Simulation summary

Compound  Space group  Case  Method  Calculated direct gap E_g,dir [eV]
BeZn4S3Te2  R3m  (11-20) surface, 7.9 Å film  EV93  2.255